Task: estimate the DFT (r2SCAN) result for La$_{3}$Ag$_{4}$Sn$_{4}$ (space group Immm).
Answer: average QTAIM charge of La 1.49 e, average QTAIM charge of Ag -0.45 e and average QTAIM charge of Sn -0.66 e

Q: What does DFT (r2SCAN) give for LaTeF (space group P63/mmc)?
A: The average QTAIM charge of La is 1.99 e, the average QTAIM charge of Te is -1.15 e and the average QTAIM charge of F is -0.84 e.

Q: What does DFT (r2SCAN) give for Ce$_{5}$C$_{6}$Br$_{3}$ (space group C2/m)?
A: The average QTAIM charge of Ce is 1.73 e, the average QTAIM charge of C is -1.07 e and the average QTAIM charge of Br is -0.75 e.

Task: estimate the DFT (r2SCAN) result for Zr2Te (space group C2/m).
Answer: average QTAIM charge of Zr 0.68 e and average QTAIM charge of Te -1.36 e

Q: What does r2SCAN+rVV10 give for Rb3Zr2P5S18 (space group Cc)?
A: The average QTAIM charge of Rb is 0.87 e, the average QTAIM charge of Zr is 2.17 e, the average QTAIM charge of P is 1.64 e and the average QTAIM charge of S is -0.84 e.

Q: What does r2SCAN+rVV10 give for Cs$_{2}$RbAgCl$_{5}$ (space group Cmc2$_{1}$)?
A: The average QTAIM charge of Cs is 0.86 e, the average QTAIM charge of Rb is 0.87 e, the average QTAIM charge of Ag is 0.83 e and the average QTAIM charge of Cl is -0.68 e.

Q: What does DFT (r2SCAN) give for FeNi$_{2}$CuN (space group P4/mmm)?
A: The average QTAIM charge of Fe is 0.79 e, the average QTAIM charge of Ni is 0.32 e, the average QTAIM charge of Cu is -0.08 e and the average QTAIM charge of N is -1.34 e.

Task: estimate the DFT (r2SCAN) result for Cr$_{3}$Rh$_{3}$S$_{8}$ (space group P$\bar{1}$).
Answer: average QTAIM charge of Cr 1.35 e, average QTAIM charge of Rh 0.53 e and average QTAIM charge of S -0.71 e

Q: What does r2SCAN+rVV10 give for K$_{2}$ZrI$_{2}$Br$_{4}$ (space group C2/m)?
A: The average QTAIM charge of K is 0.87 e, the average QTAIM charge of Zr is 2.21 e, the average QTAIM charge of I is -0.62 e and the average QTAIM charge of Br is -0.68 e.

Task: estimate the r2SCAN+U result for CaZnCoF$_{6}$ (space group P$\bar{3}$1c).
Answer: average QTAIM charge of Ca 1.71 e, average QTAIM charge of Zn 1.51 e, average QTAIM charge of Co 1.54 e and average QTAIM charge of F -0.79 e

Task: estimate the DFT (r2SCAN) result for BaLa2In3 (space group P4/mmm).
Answer: average QTAIM charge of Ba 1.11 e, average QTAIM charge of La 1.21 e and average QTAIM charge of In -1.18 e

Q: What does r2SCAN+rVV10 give for Pa6P2Te3S (space group C2/m)?
A: The average QTAIM charge of Pa is 1.55 e, the average QTAIM charge of P is -1.93 e, the average QTAIM charge of Te is -1.22 e and the average QTAIM charge of S is -1.77 e.

Q: What does DFT (r2SCAN) give for Rh2FeSi (space group P4/mmm)?
A: The average QTAIM charge of Rh is -0.84 e, the average QTAIM charge of Fe is 0.60 e and the average QTAIM charge of Si is 1.09 e.

Task: estimate the DFT (r2SCAN) result for Ti$_{4}$WRh$_{3}$ (space group P4/mmm).
Answer: average QTAIM charge of Ti 1.38 e, average QTAIM charge of W -1.22 e and average QTAIM charge of Rh -1.43 e

Task: estimate the DFT (r2SCAN) result for Ca$_{6}$MgZn$_{2}$ (space group Immm).
Answer: average QTAIM charge of Ca 1.14 e, average QTAIM charge of Mg -2.23 e and average QTAIM charge of Zn -2.30 e

Task: estimate the DFT (r2SCAN) result for Nb$_{2}$Ru$_{5}$GaB$_{2}$ (space group P4/mbm).
Answer: average QTAIM charge of Nb 1.39 e, average QTAIM charge of Ru -0.52 e, average QTAIM charge of Ga 0.36 e and average QTAIM charge of B -0.26 e